Simulation summary

Within r2SCAN with independent particles and HSE06's gap, at 258 nm, Ba2Si(BF4)2F6 (space group P1) (gap: HSE06, wavelength: 258, thickness: 500) is found to have a n at 258 nm (for ħω < direct Eg) of 1.46 and a birefringence at 258 nm (if below the direct band gap) of 0.012.